Computed values

compound, symmetry, system, functional, remark, ΔEf [eV]
Ti2Pd2InGa, P-6m2, "neutral In vacancy, 36-atom cell, from the pure elements", r2SCAN+SOC, -, 1.32
rhombohedral Na2TlBiI6, R3, "V_{I}^× (site 1 of 2), 30-site supercell, all Δμ = 0 relative to the elemental phases", LDA, doubtful: it includes the strain energy of another functional's geometry, 2.51
trigonal TiMoSe3Te, P3m1, "Te_{Ti}^×, 24-site supercell, all Δμ = 0 relative to the elemental phases", rVV10, -, 4.15
trigonal SnGe2STe2, P3m1, "V_{S}^×, 24-site supercell, all Δμ = 0 relative to the elemental phases", MACE-MPA-0 (machine-learned potential), -, 1.37
Hf2TiTe6, -, "V_{Hf}^× in a sheet, 27-site supercell, all Δμ = 0 relative to the elemental phases", r2SCAN, -, 5.06
HfRh4Zn2Ga, P4/mmm, "neutral Hf vacancy, 32-atom cell, from the pure elements", HSE06, doubtful: it includes the strain energy of another functional's geometry, 5.51
tetragonal Mg4La5Al, P4/mmm, "Al_{Mg}^× (14-fold site), 40-site supercell, all Δμ = 0 relative to the elemental phases", MACE-MPA-0 (machine-learned potential), -, -0.49
monoclinic YTl2BiS4, P2/m, "S_{Bi}^×, 32-site supercell, all Δμ = 0 relative to the elemental phases", HSE06, doubtful: it includes the strain energy of another functional's geometry, 3.01
orthorhombic YHf2N3, Immm, "V_{N}^× (site 1 of 2), 30-site supercell, all Δμ = 0 relative to the elemental phases", HSE06, doubtful: it includes the strain energy of another functional's geometry, 3.56
orthorhombic ScFeAl, Amm2, "V_{Fe}^× (site 2 of 3), 36-site supercell, all Δμ = 0 relative to the elemental phases", r2SCAN, -, 1.42
rhombohedral KNaSr2Br6, R3, "V_{Br}^× (site 1 of 2), 30-site supercell, all Δμ = 0 relative to the elemental phases", PET-OMat-S (machine-learned potential), -, 3.88
EuPtSi, P213, "neutral Pt vacancy, 24-atom cell, from the pure elements", PET-OMat-S (machine-learned potential), -, 2.70
Zr2PdAu3, P4mm, "neutral Pd-on-Au antisite (next to 5 Au and 5 Zr), 24-atom cell, from the pure elements", PBEsol, -, -0.41
triclinic Cd3Hg3SeTe5, P1, "V_{Hg}^× (next to 4 Te), 24-site supercell, all Δμ = 0 relative to the elemental phases", r2SCAN, -, 1.78
ScGa4AlN6, P3m1, "neutral Sc-on-Ga antisite (site 1 of 4), 36-atom cell, from the pure elements", LDA, doubtful: it includes the strain energy of another functional's geometry, -2.13
tetragonal MgZr2Pd9, P4/mmm, "Mg_{Pd}^× (site 2 of 4), 24-site supercell, all Δμ = 0 relative to the elemental phases", PBEsol, -, 0.42